At the HSE06-D3(BJ)//r²SCAN+rVV10 level, a neutral Te atom on P's site in clean InP (110) (1.47 nm² surface cell) (remark: r2SCAN+rVV10 missed its lab check; its electronic state is in doubt; may include the trapping of the dopant's carrier) shows an E_seg (layer 6 → top layer), negative if favorable of -1.35 eV, a segregation energy from the 6th to the 2nd atomic layer, negative if favorable of -0.54 eV, a ΔE_seg(L6→L3), negative for favourable segregation of -0.40 eV and a ΔE(6→4), negative when favorable of -0.18 eV.
At the RPBE//r²SCAN+rVV10 level, a neutral N atom on Ge's site in H-covered Ge(110) (1.36 nm² cell) (remark: r2SCAN+rVV10 missed its lab check) shows an E_seg (layer 6 → top layer), negative if favorable of -1.32 eV, a segregation energy from the 6th to the 2nd atomic layer, negative if favorable of -0.25 eV, a ΔE_seg(L6→L3), negative for favourable segregation of -0.02 eV, a ΔE(6→4), negative when favorable of -0.02 eV and a segregation energy from layer 6 to the outermost layer, with the receiving site's H lost to the gas phase as ½ H2 (negative values favour segregation) of -1.58 eV.
According to rev-vdW-DF2//r²SCAN+rVV10, a neutral C atom on P's site in clean GaP(110) (1.25 nm² cell) (remark: r2SCAN+rVV10 missed its lab check) has an E_seg (layer 6 → top layer), negative if favorable of 0.21 eV, a segregation energy from the 6th to the 2nd atomic layer, negative if favorable of -0.10 eV, a ΔE_seg(L6→L3), negative for favourable segregation of 0.09 eV and a ΔE(6→4), negative when favorable of -0.03 eV.
At the HSE06-D3(BJ)//r²SCAN+rVV10 level, a neutral P atom on Sb's site in clean AlSb (110) (1.61 nm² surface cell) (remark: r2SCAN+rVV10 missed its lab check) shows an E_seg (layer 6 → top layer), negative if favorable of 0.10 eV, a segregation energy from the 6th to the 2nd atomic layer, negative if favorable of -0.11 eV, a ΔE_seg(L6→L3), negative for favourable segregation of 0.06 eV and a ΔE(6→4), negative when favorable of -0.01 eV.
At the HSE06-D3(BJ)//r²SCAN+rVV10 level, a neutral Te atom on Sb's site in clean InSb (110) (1.80 nm² surface cell) (remark: r2SCAN+rVV10 missed its lab check; its electronic state is in doubt; may include the trapping of the dopant's carrier) shows an E_seg (layer 6 → top layer), negative if favorable of -0.85 eV, a segregation energy from the 6th to the 2nd atomic layer, negative if favorable of -0.39 eV, a ΔE_seg(L6→L3), negative for favourable segregation of -0.18 eV and a ΔE(6→4), negative when favorable of -0.12 eV.
According to RPBE//r²SCAN+rVV10, a neutral Bi atom on P's site in clean InP (110) (1.47 nm² surface cell) (remark: r2SCAN+rVV10 missed its lab check) has an E_seg (layer 6 → top layer), negative if favorable of -1.19 eV, a segregation energy from the 6th to the 2nd atomic layer, negative if favorable of -0.18 eV, a ΔE_seg(L6→L3), negative for favourable segregation of -0.19 eV and a ΔE(6→4), negative when favorable of -0.02 eV.
At the RPBE//r²SCAN+rVV10 level, a neutral B atom on Ga's site in clean GaSb (110) (1.58 nm² surface cell) (remark: r2SCAN+rVV10 missed its lab check) shows an E_seg (layer 6 → top layer), negative if favorable of 0.13 eV, a segregation energy from the 6th to the 2nd atomic layer, negative if favorable of -0.01 eV, a ΔE_seg(L6→L3), negative for favourable segregation of -0.09 eV and a ΔE(6→4), negative when favorable of -0.01 eV.
At the HSE06-D3(BJ)//r²SCAN+rVV10 level, a neutral Ge atom on In's site in clean InSb (110) (1.80 nm² surface cell) (remark: r2SCAN+rVV10 missed its lab check) shows an E_seg (layer 6 → top layer), negative if favorable of -0.45 eV, a segregation energy from the 6th to the 2nd atomic layer, negative if favorable of -0.17 eV, a ΔE_seg(L6→L3), negative for favourable segregation of -0.09 eV and a ΔE(6→4), negative when favorable of 0.00 eV.
According to HSE06-D3(BJ)//r²SCAN+rVV10, a neutral Al atom on In's site in clean InSb (110) (1.80 nm² surface cell) (remark: r2SCAN+rVV10 missed its lab check) has an E_seg (layer 6 → top layer), negative if favorable of 0.25 eV, a segregation energy from the 6th to the 2nd atomic layer, negative if favorable of -0.03 eV, a ΔE_seg(L6→L3), negative for favourable segregation of -0.01 eV and a ΔE(6→4), negative when favorable of 0.00 eV.
According to RPBE//r²SCAN+rVV10, a neutral Si atom on In's site in clean InSb(110) (1.80 nm² cell) (remark: r2SCAN+rVV10 missed its lab check) has an E_seg (layer 6 → top layer), negative if favorable of -0.25 eV, a segregation energy from the 6th to the 2nd atomic layer, negative if favorable of -0.04 eV, a ΔE_seg(L6→L3), negative for favourable segregation of -0.13 eV and a ΔE(6→4), negative when favorable of 0.02 eV.